Compound  Space group  Method  Calculated gap between filled and empty levels [eV]
PbSn4Se5  C2/m, no. 12  DFT-HSE06  0.035